Computed values

With HSE06 on r²SCAN+rVV10 geometries, we obtain for polar orthorhombic (Pca21) HfO2 with Ni on 9.38% of the cation sites and compensating vacancies on 4.69% of the O sites (stress-free, one quasi-random Hf29Ni3O61 cell, lowest unconstrained path found for polarization reversal in 32 formula units) (remark: not checked against measurements; its saddle is one of uniform reversal) a switching barrier of 29.5 meV per formula unit.
Calculations on polar orthorhombic Hf0.5Zr0.5O2 (space group 29) with cation-site Y at 6.25% and compensating O vacancies on 1.56% of the O sublattice ((111)-oriented film at -1% biaxial strain, single Hf15Zr15Y2O63 special quasirandom structure, lowest unconstrained polarization-switching path found for 32 formula units) with r²SCAN+rVV10 (remark: not checked against measurements; its saddle is one of uniform reversal) yield a switching barrier of 43.3 meV per formula unit.
Calculations on Mg-doped wurtzite ZnO with Mg on 33.3% of cation sites ((0001)-oriented film at +3% biaxial strain, single Zn32Mg16O48 special quasirandom structure, lowest unconstrained polarization-switching path found for 48 formula units) with r²SCAN+rVV10 (remark: not checked against measurements) yield a switching barrier of 44.6 meV per formula unit.
With LDA, we obtain for wurtzite AlN with 4.17% Mg and 4.17% Sn on the cation sublattice (stress-free, one Al44Mg2Sn2N48 SQS, homogeneous ferroelectric reversal along the path through the layered-hexagonal nonpolar reference) (remark: not checked against measurements) a switching barrier of 196.6 meV per formula unit, an energy of the reversed state relative to the start, with the dopants left in place of 2.4 meV per formula unit and a spontaneous polarization (half the charge switched along c) of 133.8 μC/cm².
Calculations on Gd-doped wurtzite GaN with Gd on 8.33% of cation sites ((0001)-oriented film at -2% biaxial strain, single Ga44Gd4N48 special quasirandom structure, lowest unconstrained polarization-switching path found for 48 formula units) with PBEsol (remark: not checked against measurements) yield a switching barrier of 99.8 meV per formula unit.
Calculations on polar orthorhombic Hf0.5Zr0.5O2 (space group 29) with cation-site Ca at 3.12% and compensating O vacancies on 1.56% of the O sublattice ((111) film, -2% biaxial strain, Zr16Hf15CaO63 SQS cell, homogeneous polarization switching with polar and spacer layers interchanged) with r²SCAN+rVV10 (remark: not checked against measurements) yield a switching barrier of 46.2 meV per formula unit, an energy of the reversed state relative to the start, with the dopants left in place of 26.6 meV per formula unit, a spontaneous polarization (half the charge switched along c) of 52.0 μC/cm² and a spontaneous polarization (normal to the film) of 31.0 μC/cm².
With r²SCAN+rVV10, we obtain for B-doped wurtzite Al0.75Sc0.25N with B on 4.17% of cation sites (stress-free, one Al34Sc12B2N48 SQS, homogeneous ferroelectric reversal along the path through the layered-hexagonal nonpolar reference) (remark: not checked against measurements) a switching barrier of 127.7 meV per formula unit and an energy of the reversed state relative to the start, with the dopants left in place of 0.7 meV per formula unit.
With LDA, we obtain for germanium-doped Hf0.5Zr0.5O2 in the polar Pca2_1 phase, Ge on 6.25% of cation sites ((111)-oriented film at +1% epitaxial strain, biaxial, one Hf15Zr15Ge2O64 special quasirandom structure, uniform switching through the t-phase) (remark: not checked against measurements; the tetragonal structure is distorted) a switching barrier of 32.7 meV per formula unit, an energy of the reversed state relative to the start, with the dopants left in place of 13.8 meV per formula unit and a spontaneous polarization (half the charge switched along c) of 46.6 μC/cm².
With HSE06 on r²SCAN+rVV10 geometries, we obtain for polar orthorhombic (Pca21) Hf0.5Zr0.5O2 with Sc on 6.25% of the cation sites and compensating vacancies on 1.56% of the O sites ((111) film at -1% biaxial strain, one quasi-random Hf15Zr15Sc2O63 cell, uniform polarization reversal through the tetragonal structure) (remark: not checked against measurements) a switching barrier of 41.4 meV per formula unit.
Calculations on wurtzite GaN with Mg on 6.25% of the cation sites and compensating vacancies on 2.08% of the N sites (stress-free, one quasi-random Ga45Mg3N47 cell, lowest unconstrained path found for polarization reversal in 48 formula units) with PBEsol (remark: not checked against measurements) yield a switching barrier of 94.2 meV per formula unit.
Calculations on germanium-doped ZrO2 in the polar Pca2_1 phase, Ge on 6.25% of cation sites ((001)-oriented film at 0% biaxial strain, single Zr30Ge2O64 special quasirandom structure, lowest unconstrained polarization-switching path found for 32 formula units) with r²SCAN+rVV10 (remark: not checked against measurements) yield a switching barrier of 6.5 meV per formula unit.
With PBEsol, we obtain for polar orthorhombic (Pca21) HfO2 with Ce on 6.25% of the cation sites ((001) film at +2% biaxial strain, one quasi-random Hf30Ce2O64 cell, uniform polarization reversal with oxygen crossing the cation planes, through Pbcm) (remark: not checked against measurements) a switching barrier of 169.6 meV per formula unit, an energy of the reversed state relative to the start, with the dopants left in place of -0.1 meV per formula unit and a spontaneous polarization (half the charge switched along c) of 71.7 μC/cm².
With r2SCAN, we obtain for Ga-doped wurtzite Al0.83Sc0.17N with Ga on 33.3% of cation sites (stress-free, one Al24Ga16Sc8N48 SQS, homogeneous ferroelectric reversal along the path through the layered-hexagonal nonpolar reference) (remark: not checked against measurements) a switching barrier of 260.0 meV per formula unit and an energy of the reversed state relative to the start, with the dopants left in place of 1.9 meV per formula unit.
Calculations on Pca2₁ Hf0.5Zr0.5O2 with In on 3.12% and Ta on 3.12% of the cation sites (fully relaxed, one Hf15Zr15InTaO64 SQS, uniform shift-across (SA) switching path through Pbcm, O passing through the cation planes) with PBEsol (remark: not checked against measurements) yield a switching barrier of 150.8 meV per formula unit, an energy of the reversed state relative to the start, with the dopants left in place of 0.2 meV per formula unit and a spontaneous polarization (half the charge switched along c) of 67.2 μC/cm².
With LDA, we obtain for In-doped wurtzite Al0.83Sc0.17N with In on 8.33% of cation sites (zero stress, single Al36Sc8In4N48 SQS, lowest-energy unconstrained switching path found, 48 f.u. reversed) (remark: not checked against measurements) a switching barrier of 80.2 meV per formula unit.
With PBEsol, we obtain for polar orthorhombic (Pca21) HfO2 with In on 3.12% of the cation sites and Ta on 3.12% of the cation sites (stress-free, one quasi-random Hf30InTaO64 cell, uniform polarization reversal with oxygen crossing the cation planes, through Pbcm) (remark: not checked against measurements) a switching barrier of 165.4 meV per formula unit, an energy of the reversed state relative to the start, with the dopants left in place of -0.1 meV per formula unit and a spontaneous polarization (half the charge switched along c) of 68.0 μC/cm².
With PBEsol, we obtain for polar orthorhombic Hf0.5Zr0.5O2 (space group 29) with cation-site Ca at 3.12% and compensating O vacancies on 1.56% of the O sublattice (fully relaxed, one Zr16Hf15CaO63 SQS, uniform shift-across (SA) switching path through Pbcm, O passing through the cation planes) (remark: not checked against measurements) a switching barrier of 152.1 meV per formula unit, an energy of the reversed state relative to the start, with the dopants left in place of 0.7 meV per formula unit and a spontaneous polarization (half the charge switched along c) of 65.7 μC/cm².
Calculations on polar orthorhombic ZrO2 (space group 29) with cation-site Ba at 3.12% and compensating O vacancies on 1.56% of the O sublattice ((001) film, +2% biaxial strain, Zr31BaO63 SQS cell, homogeneous polarization switching with polar and spacer layers interchanged) with PBEsol (remark: not checked against measurements) yield a switching barrier of 21.0 meV per formula unit, an energy of the reversed state relative to the start, with the dopants left in place of 17.7 meV per formula unit and a spontaneous polarization (half the charge switched along c) of 41.6 μC/cm².
With PBEsol, we obtain for Sc-doped wurtzite GaN with Sc on 25% of cation sites ((0001)-oriented film at +1% biaxial strain, single Ga36Sc12N48 special quasirandom structure, lowest unconstrained polarization-switching path found for 48 formula units) (remark: not checked against measurements) a switching barrier of 84.7 meV per formula unit.
Calculations on titanium-doped ZrO2 in the polar Pca2_1 phase, Ti on 6.25% of cation sites ((001)-oriented film at -3% epitaxial strain, biaxial, one Zr30Ti2O64 special quasirandom structure, uniform switching through the t-phase) with r²SCAN+rVV10 (remark: not checked against measurements) yield a switching barrier of 54.8 meV per formula unit, an energy of the reversed state relative to the start, with the dopants left in place of 2.6 meV per formula unit and a spontaneous polarization (half the charge switched along c) of 65.5 μC/cm².
Calculations on polar orthorhombic ZrO2 (space group 29) with cation-site Sc at 6.25% and compensating O vacancies on 1.56% of the O sublattice (fully relaxed, one Zr30Sc2O63 SQS, uniform shift-across (SA) switching path through Pbcm, O passing through the cation planes) with r2SCAN (remark: not checked against measurements) yield a switching barrier of 143.2 meV per formula unit, an energy of the reversed state relative to the start, with the dopants left in place of 1.6 meV per formula unit and a spontaneous polarization (half the charge switched along c) of 67.6 μC/cm².
With HSE06 on r²SCAN+rVV10 geometries, we obtain for polar orthorhombic ZrO2 (space group 29) with cation-site In at 6.25% and compensating O vacancies on 1.56% of the O sublattice (fully relaxed, one Zr30In2O63 SQS, uniform switching through the tetragonal P4_2/nmc structure) (remark: not checked against measurements) a switching barrier of 30.3 meV per formula unit.
With PBEsol, we obtain for titanium-doped ZrO2 in the polar Pca2_1 phase, Ti on 12.5% of cation sites (zero stress, single Zr28Ti4O64 SQS, lowest-energy unconstrained switching path found, 32 f.u. reversed) (remark: not checked against measurements) a switching barrier of 19.1 meV per formula unit.
With r2SCAN, we obtain for wurtzite Al0.75Sc0.25N doped with Zn on 6.25% of cation sites and charge-compensated by vacancies on 2.08% of the N sites (zero stress, single Al33Sc12Zn3N47 SQS, lowest-energy unconstrained switching path found, 48 f.u. reversed) (remark: not checked against measurements) a switching barrier of 72.9 meV per formula unit.